Simulation summary

Calculations on a free-standing Hf$_{0.5}$Zr$_{0.5}$O$_{2}$ slab (parent phase: monoclinic P21/c, orientation: (010), cation layers: 5) (Hf and Zr ordered on alternating planes, unpassivated) with LDA on r2SCAN+rVV10 geometries (remark: not checked against measurements; it may have no barrier to the lower form; only metastable) yield a γ$_{surf}$ (mean of both faces) of 1.99 J/m2, an energy with respect to the bulk monoclinic (P21/c) phase of 658.6 meV per cation and a magnitude of the vacuum-level offset between the two faces of 0.17 eV.
With rev-vdW-DF2, we obtain for a WAl$_{5}$(10$\bar{1}$0) slab (P6$_{3}$22, no. 182) (outer planes as cut: Al3W/Al3W/Al4/AlW at depths of 0.0/1.4/2.8/4.2 Å) (remark: not checked against measurements) a γ$_{surf}$ (at mid-range chemical potentials) of 2.09 J/m2, a γ$_{surf}$ (Al-poor limit) of 2.04 J/m2 and a γ$_{surf}$ (Al-rich limit) of 2.14 J/m2.
With optB88-vdW//rev-vdW-DF2, we obtain for the (10-13) surface of VSi2 (P6222) (outer planes as cut: Si2/Si/V2/Si at depths of 0.0/0.3/0.6/1.0 Å) (remark: not checked against measurements) a γ$_{surf}$ (at mid-range chemical potentials) of 2.24 J/m2.
With PBEsol on r2SCAN+rVV10 geometries, we obtain for a free-standing (100) film of 6 cation layers cut from non-polar orthorhombic (Pbcn) ZrO2 (indexed on a 5.0 × 5.6 × 5.2 Å cell, with 1 H2O taken up on each face per 29 Å² cell) (remark: the same calculation in r2SCAN+rVV10 missed its lab check; the Pbcn crystal isn't quite a minimum) a γ$_{surf}$ (mean of both faces, relative to the crystal and free H2O at 0 K) of 0.75 J/m2 and a mean H$_{2}$O uptake energy per molecule, relative to the adsorbate-free film (negative if downhill) of -2.118 eV.
Calculations on a free-standing (10-10) film of 6 cation layers cut from wurtzite (P63mc) GaN (at +2% biaxial strain, bare) with r2SCAN+rVV10 (remark: not checked against measurements) yield a γ$_{surf}$ (mean of both faces, relative to the equally strained crystal) of 1.95 J/m2, an energy relative to the bulk wurtzite (P63mc) phase without strain of 372.5 meV per cation, an energy of the equally strained crystal that it was cut from relative to the bulk wurtzite (P63mc) phase without strain of 24.2 meV per cation and a magnitude of the vacuum-level offset between the two faces of 0.01 eV.
With r2SCAN on r2SCAN+rVV10 geometries, we obtain for a free-standing (001) film of 6 cation layers cut from monoclinic (P21/c) HfO2 (with 2 NH3 taken up on each face per 26 Å² cell) (remark: not checked against measurements) a γ$_{surf}$ (mean of both faces, relative to the crystal and free NH3 at 0 K) of 0.44 J/m2, a ΔE vs. bulk m-phase (P21/c) and free NH$_{3}$ at 0 K of 121.1 meV per cation and a mean NH$_{3}$ uptake energy per molecule, relative to the adsorbate-free film (negative if downhill) of -1.091 eV.
Calculations on an isolated slab of 6 cation layers cut parallel to the (100) plane of β-Ga$_{2}$O$_{3}$ (space group C2/m) (2×1 slab with HCl adsorbed on both sides, 2 per 35 Å² on each, indexed to a 12.2 × 3.0 × 5.8 Å cell) with LDA on r2SCAN+rVV10 geometries (remark: not checked against measurements) yield a γ$_{surf}$ (mean of both faces, relative to the crystal and free HCl at 0 K) of -0.26 J/m2, an energy relative to the bulk β (C2/m) phase and free HCl at 0 K of -47.2 meV per cation and a mean HCl uptake energy per molecule, relative to the adsorbate-free film (negative if downhill) of -1.137 eV.
With one-shot HSE06 on r2SCAN+rVV10 orbitals and geometries, we obtain for a free-standing wurtzite (P6_3mc) ZnO(11$\bar{2}$0) slab with 10 cation layers (2 N substituted for 3 O, 1× per 29 Å² surface cell on each side) (remark: not checked against measurements) a γ$_{surf}$ (mean of both faces, relative to the crystal and free NH3 and H2O at 0 K) of 3.53 J/m2, an energy relative to the bulk wurtzite (P63mc) phase and free NH3 and H2O at 0 K of 641.5 meV per cation, a substitution energy relative to the bare film per 3 O replaced with 2 N, with NH$_{3}$ as reactant and H$_{2}$O as product (negative if favourable) of 4.527 eV and an IP − IP_bare (each from the bulk valence band edge and averaged over both faces) of -0.80 eV.
Calculations on a freestanding anatase-phase (I41/amd) TiO$_{2}$ nanosheet with (110) faces and 8 cation layers (bare surfaces) with one-shot HSE06 on r2SCAN+rVV10 orbitals and geometries (remark: not checked against measurements) yield a γ$_{surf}$ (mean of both faces) of 1.20 J/m2.
With optB88-vdW//rev-vdW-DF2, we obtain for a RhSi(110) slab (Pnma, no. 62) (outer planes as cut: Si/Rh2/Si/Si at depths of 0.0/0.5/1.0/1.4 Å, axes: 5.6 × 3.1 × 6.4 Å) (remark: not checked against measurements) a γ$_{surf}$ of 2.05 J/m2.
Calculations on a Pd$_{2}$Si(10$\bar{1}$1) slab (P$\bar{6}$2m, no. 189) (outer planes as cut: Pd/Pd/Pd/Pd at depths of 0.0/0.3/0.6/1.1 Å) with RPBE//rev-vdW-DF2 (remark: not checked against measurements) yield a γ$_{surf}$ (at mid-range chemical potentials) of 1.35 J/m2.
Calculations on a CoSi$_{2}$(113) slab (fluorite structure, unreconstructed, stoichiometric, vicinal to (111), terraces terminated by a complete Si-Co-Si trilayer, second most stable edge termination in PBEsol at mid-range chemical potentials, lowest-coordinated atom 5-fold Si) with LDA on rescaled PBEsol geometries (remark: not checked against measurements) yield a γ$_{surf}$ of 2.48 J/m2.